DFT results

Formula, Space group, Method, Result
Cs2H2FBr3, "Fmm2, no. 42", r2SCAN, hole effective mass (harmonic mean over directions) 1.173 m₀
ordered Cd0.75Zn0.25Te, "Pm, no. 6", PBEsol, hole effective mass (harmonic mean over directions) 0.178 m₀; G_H 15.48 GPa; E_Hill 41.44 GPa; Hill-averaged Poisson ratio 0.339; v_L (polycrystal) 3.299 km s⁻¹; transverse acoustic velocity v_T in polycrystalline form 1.629 km s⁻¹